We ran HSEsol on Ge2SeS3 (I-42d) and found that its volume is 47.8 Å³/atom.
When HfNi (Fd3̄m, no. 227) is calculated with DFT (r2SCAN), the volume is 14.9 Å³/atom.
When CaMo₂B₆ (P6/mmm, no. 191) is calculated with DFT (PBE), the density is 5.67 g/cm³, the energy above competing phases is 104 meV/atom, the cohesive energy is 6.12 eV/atom and the states at Fermi level is 0.36 per eV per atom.
When Li11Mn2O7 (P1) is calculated with DFT (PBE), the formation energy is -1.63 eV/atom.
When beryllium carbonate (P2₁2₁2₁, no. 19) is calculated with hybrid DFT (HSE06), the calculated least direct gap is 8.06 eV.
When CsAgO2 (Cmcm) is calculated with DFT (r2SCAN), the volume is 24.2 Å³/atom.
We ran DFT (r2SCAN) on MoFe2B4 (Immm) and found that its net magnetic moment is 0.00 μB/atom.
When LuPS4 (P21/c) is calculated with r²SCAN+rVV10, the calculated band gap is 2.41 eV.